* H-decorated B_C near the interface of SiO₂ on 4H-SiC(112̄0), d = 2.2 Å into 4H-SiC from interface 1: HSE06 (remark: one site in one model; not checked against measurements) binding energy (positive if bound) relative to interstitial H 6.8 Å into the 4H-SiC, Fermi level at mid-gap of 4H-SiC 2.47 eV, hydrogen binding energy (> 0 if bound) relative to the interstitial 6.8 Å within 4H-SiC, EF at the CBM of 4H-SiC -0.16 eV